Formula & Symmetry & Case & Theory & Remark & Result \\
\hline
LaAuS$_2$ & #7 & Se$_\text{S}$ (next to 2 Au), 1 out of 16 & HSE06 & - & calculated largest gap near E$_F$ 2.619 eV; calculated energy of the lowest unoccupied state relative to the highest occupied state 2.619 eV \\
LiLa$_2$AuO$_2$Te$_2$ & #115 & N$_\text{O}$ (site 2 of 2), 1 out of 8 & N12 & - & ΔE$_{sub}$ 4.48 eV \\
Ta$_2$CoRu$_3$ & #166 & - & PBEsol & - & ΔH$_f$ -0.11 eV per atom \\
Au$_2$Ga$_5$ & #15 & - & r2SCAN & - & ΔH$_f$ -0.09 eV per atom \\
Ba$_2$Ca$_7$ & #162 & Hf$_\text{Ca}$ (next to 6 Ba and 6 Ca), 14.3% Hf doping & rSCAN & - & electronic density of states near the Fermi level (within about 0.4 eV) 1.486 states/eV per atom \\
NiAuSnBi & P3m1 & - & PBEsol & - & ΔH$_f$ -0.15 eV per atom \\
Ga2AlB2As5 & Cm & Te substituting for B (site 1 of 2), 1 in 12 & LDA & doubtful: it includes the strain energy of another functional's geometry & ΔE$_{sub}$ 2.02 eV \\
WCrB & #71 & (100) face, d$_{slab}$ = 6.1 Å & TASK & - & vacuum work function 3.84 eV \\